r2SCAN+D3(BJ)-ATM predicts that K2BaPtO4 (I-4m2) has a density of states within about 0.2 eV of the Fermi level of 1.332 states/eV per atom. hybrid DFT (HSE06) predicts that CoFeS₂ (P4̄m2) (at the lattice parameters of MnCoS₂) has a density of states within about 0.2 eV of the Fermi level of 0.261 states/eV per atom and a mean Fermi velocity of 5.936 10⁵ m/s. WC predicts that NbTaGe (Fmmm) (at the lattice parameters of TaNbSi) has a density of states within about 0.2 eV of the Fermi level of 0.691 states/eV per atom. r2SCAN+SOC predicts that NiHfP (P6̄m2) ((0001) in-plane biaxial strain of +2.4%, no out-of-plane cell relaxation) has a density of states within about 0.2 eV of the Fermi level of 0.543 states/eV per atom, a mean Fermi velocity of 4.181 10⁵ m/s, an energy relative to the unstrained cell of 25.52 meV/atom and a mean in-plane stress, positive in tension of 11.19 GPa.